We ran r2SCAN meta-GGA on a neutral C vacancy in YNi2B2C (space group I4/mmm) (30-atom cell) and found that its mean outward shift of the defect site's first shell of neighbours is 0.158 Å and its largest shift of a host atom is 0.158 Å. When a neutral aluminum vacancy defect in Al2Se3 (space group I4_1md) (calculated in a cell of 30 atoms) is calculated with r2SCAN meta-GGA, the mean outward shift of the defect site's first shell of neighbours is -0.326 Å and the largest shift of a host atom is 1.037 Å. When a neutral antimony vacancy defect (site 1 of 2) in Ga7P2As3Sb2 (space group P1) (calculated in a cell of 28 atoms) is calculated with r2SCAN meta-GGA, the mean outward shift of the defect site's first shell of neighbours is -0.363 Å and the largest shift of a host atom is 0.818 Å. When a neutral Mo-on-W antisite in W2MoReS8 (space group Imm2) (24-atom cell) is calculated with r²SCAN+rVV10, the mean outward shift of the defect site's first shell of neighbours is 0.002 Å.